r2SCAN meta-GGA run on ordered Si₀.₅Sn₀.₅ [Pm] (remark: doubtful: it includes the strain energy of another functional's geometry) finished: ΔH_f = 0.19 eV per atom